Calculated properties

1. 3C-silicon carbide [F-43m, cubic]: r2SCAN+D4 relative energy vs. the P63mc polymorph -0.06 meV per atom
2. molybdenum mononitride [I4/mmm, tetragonal]: optB88-vdW (remark: doubtful: it includes the strain energy of another functional's geometry) relative energy vs. the P63mc polymorph 266.6 meV per atom